| Formula | Space group | Theory | E_f [eV/atom] |
|---|---|---|---|
| Al6GaAg2 | C2/m | r2SCAN+SOC | 0.06 |